Simulation summary

Task: estimate the r²SCAN+SOC result for RuPtRhAl3 (space group Amm2, #38).
Answer: density of states within about 0.2 eV of the Fermi energy 0.359 states/eV per atom

Task: estimate the r²SCAN+rVV10 result for NiHfN2 (space group I41/amd, #141) (remark: not the ground state; doubtful).
Answer: density of states within about 0.2 eV of the Fermi energy 0.435 states/eV per atom

Q: What does AM05 give for MgHf2Ir3 (space group P4/mmm, #123)?
A: The density of states within about 0.2 eV of the Fermi energy is 0.461 states/eV per atom.

Q: What does LDA (VWN) give for Ir3Mg (space group Cmmm, #65) (in the Ir3Zn lattice)?
A: The density of states within about 0.2 eV of the Fermi energy is 0.753 states/eV per atom and the average Fermi velocity is 5.107 10⁵ m/s.

Task: estimate the AM05 result for Sc3SeS2 (space group Immm, #71).
Answer: density of states within about 0.2 eV of the Fermi energy 0.527 states/eV per atom

Q: What does PBEsol give for LaZr3 (space group Pmm2, #25)?
A: The density of states within about 0.2 eV of the Fermi energy is 1.276 states/eV per atom, the average Fermi velocity is 2.849 10⁵ m/s, the Voigt–Reuss–Hill shear modulus is 24.10 GPa, the modulus of elasticity (Hill average) is 63.99 GPa, the orientationally averaged unscreened plasma frequency is 3.929 eV and the bulk resistivity × MFP, directional mean is 11.83 10⁻¹⁶ Ω m².

Q: What does optB88-vdW give for MgPbHgSnTe4 (space group P2/m, #10)?
A: The density of states within about 0.2 eV of the Fermi energy is 0.239 states/eV per atom.

Task: estimate the HISS+SOC result for La4As (space group Pm-3m, #221).
Answer: density of states within about 0.2 eV of the Fermi energy 1.460 states/eV per atom

Task: estimate the PBEsol result for La2Fe2Al2C (space group C2/m, #12) ((001) biaxial strain, ε = +1.6%).
Answer: density of states within about 0.2 eV of the Fermi energy 0.759 states/eV per atom, strain energy 4.381 meV per atom and average in-plane stress (tensile positive) 2.385 GPa

Q: What does PBEsol give for Pt5GaP (space group P4/mmm, #123)?
A: The density of states within about 0.2 eV of the Fermi energy is 0.152 states/eV per atom.

Q: What does HSE06 give for WC-type NbN ((10-10) biaxial strain, ε = -3%)?
A: The density of states within about 0.2 eV of the Fermi energy is 0.051 states/eV per atom.

Q: What does PBEsol give for La4GaPS2 (space group P2/m, #10) (in the Y4GaPS2 lattice)?
A: The density of states within about 0.2 eV of the Fermi energy is 0.396 states/eV per atom.

Task: estimate the r2SCAN result for PtRh2Ga (space group Cmmm, #65).
Answer: density of states within about 0.2 eV of the Fermi energy 0.736 states/eV per atom and average Fermi velocity 4.952 10⁵ m/s

Task: estimate the HSE06 result for TaWGeSi3 (space group P4mm, #99) ((100) biaxial strain, ε = +0.8%).
Answer: density of states within about 0.2 eV of the Fermi energy 0.188 states/eV per atom, strain energy 2.155 meV per atom and average in-plane stress (tensile positive) 3.034 GPa

Task: estimate the r²SCAN+rVV10 result for Ge2MnSe4 (space group R-3m, #166) (at 3 GPa).
Answer: density of states within about 0.2 eV of the Fermi energy 0.380 states/eV per atom, DOS spin polarization near EF 48.95 % and largest local spin magnetic moment μ_spin 3.916 μB

Task: estimate the PBEsol result for V5Pd (space group Cmmm, #65).
Answer: density of states within about 0.2 eV of the Fermi energy 0.899 states/eV per atom, Voigt–Reuss–Hill shear modulus 79.84 GPa, modulus of elasticity (Hill average) 212.2 GPa, orientationally averaged unscreened plasma frequency 4.463 eV, bulk resistivity × MFP, directional mean 9.235 10⁻¹⁶ Ω m² and Hill-averaged Poisson ratio 0.329

Task: estimate the r2SCAN result for RuPtO4 (space group Cmmm, #65) ((001) biaxial strain, ε = +1.2%).
Answer: density of states within about 0.2 eV of the Fermi energy 0.585 states/eV per atom, strain energy 3.981 meV per atom and average in-plane stress (tensile positive) 4.852 GPa

Task: estimate the HSEsol result for Ta2N (space group P63/mmc, #194).
Answer: density of states within about 0.2 eV of the Fermi energy 0.405 states/eV per atom

Task: estimate the r²SCAN+SOC result for CoNi5 (space group P4/mmm, #123).
Answer: density of states within about 0.2 eV of the Fermi energy 1.101 states/eV per atom, largest local spin magnetic moment μ_spin 1.945 μB and maximum absolute local orbital moment 0.071 μB

Task: estimate the r2SCAN result for SrFe2F6 (space group P-31m, #162).
Answer: density of states within about 0.2 eV of the Fermi energy 0.835 states/eV per atom, DOS spin polarization near EF -100 % and largest local spin magnetic moment μ_spin 3.617 μB

Q: What does PBEsol give for ZrNb2Mo3 (space group P4/mmm)?
A: The density of states within about 0.2 eV of the Fermi energy is 0.986 states/eV per atom, the Voigt–Reuss–Hill shear modulus is 54.71 GPa, the modulus of elasticity (Hill average) is 150.5 GPa, the elastic stiffness c11 is 327.5 GPa, the elastic stiffness c12 is 154.7 GPa and the elastic stiffness c13 is 136.6 GPa.

Task: estimate the PBEsol result for ordered HgSnAs1.5Sb0.5 (space group C2, #5).
Answer: density of states within about 0.2 eV of the Fermi energy 0.057 states/eV per atom

Q: What does LAK give for La2Y2Ge2O (space group I4/mmm, #139) (remark: doubtful: the average over energy may be far from the value at the Fermi level itself, and can even change the other way)?
A: The density of states within about 0.2 eV of the Fermi energy is 0.937 states/eV per atom.

Q: What does r²SCAN+SOC give for CuRh2Pt (space group I4/mmm, #139) (remark: doubtful: the average over energy may be far from the value at the Fermi level itself, and can even change the other way)?
A: The density of states within about 0.2 eV of the Fermi energy is 0.985 states/eV per atom.